When ZrO2 in P42/nmc is calculated with PBEsol, the theoretical band gap is 4.01 eV. In the lab, it shows a band gap of 5.8 eV (tetragonal).

We ran MACE-MPA-0 (machine-learned potential) on Ga4Al3N4As3 in Cm (remark: doubtful: it relaxed to a cell whose proportions differ from the given one's by over 8%) and found that its lowest optical phonon at the zone centre (negative if imaginary) is 68.98 cm⁻¹.

When FeTi2S2Se2 in C2/m (at 20 GPa) is calculated with PET-OMat-S (machine-learned potential), the volume is 14.2 Å³ per atom.

We ran PBEsol on NbSi7C8 in Cm and found that its formation energy is -0.10 eV per atom.

We ran PBEsol on TiSiC2 in P6_3mc (using the TaSiC2 cell parameters) and found that its mean distance to the nearest neighbour is 1.957 Å and its mean distance from the Ti site to its 4 nearest neighbours is 2.050 Å.

When LaZn2GaAs in P4/nmm is calculated with PBE, the density of states within about 0.2 eV of the Fermi level is 0.300 states/eV per atom.

When Sr2HfSnO6 in I4/m (using the Sr2RuSnO6 cell parameters) is calculated with PBE, the mean distance to the nearest neighbour is 2.157 Å and the mean distance from the Hf site to its 6 nearest neighbours is 2.052 Å.

When InIO3 in P6_3 is calculated with MACE-MPA-0 (machine-learned potential) (remark: without LO-TO splitting), the highest zone-center phonon frequency is 399 cm⁻¹.